formula & symmetry & case & theory & result \\
\hline
β-Sn3N4 & - & - & r2SCAN meta-GGA & enthalpy of formation 0.21 eV atom⁻¹ \\
CdZnSSe & #160 & +0.5% equibiaxial strain in (0001) & Stillinger-Weber (force field) & strain-induced change in total energy 0.521 meV/atom; average in-plane stress (tensile positive) 0.695 GPa \\